Computed values

## monoclinic Cu5Pb (space group #12)
PET-MAD-S 1.6 (machine-learned potential) results
remark: without LO-TO splitting
highest-frequency Γ mode without LO–TO splitting: 209 1/cm

## BaCaZrTiO6 (space group P4mm)
SevenNet-0 (machine-learned potential) results
remark: without LO-TO splitting
highest-frequency Γ mode without LO–TO splitting: 794 1/cm

## ScVTa2O8 (space group P2)
SevenNet-l3i5 (machine-learned potential) results
remark: without LO-TO splitting
highest-frequency Γ mode without LO–TO splitting: 771 1/cm

## monoclinic MgCuAlTe3 (space group #8)
PBEsol results
remark: without LO-TO splitting
highest-frequency Γ mode without LO–TO splitting: 323 1/cm

## Mg6SnSiNF (space group F-43m)
PBEsol results
remark: without LO-TO splitting
highest-frequency Γ mode without LO–TO splitting: 528 1/cm

## tetragonal UPAs (space group #129)
PET-OMat-S (machine-learned potential) results
remark: without LO-TO splitting
highest-frequency Γ mode without LO–TO splitting: 282 1/cm

## Hf2Si5C7 (space group R3m)
PET-OMat-S (machine-learned potential) results
remark: without LO-TO splitting
highest-frequency Γ mode without LO–TO splitting: 885 1/cm

## tetragonal HfGeSi2O8 (space group #119)
SevenNet-l3i5+D3(BJ) (machine-learned potential) results
remark: without LO-TO splitting
highest-frequency Γ mode without LO–TO splitting: 1068 1/cm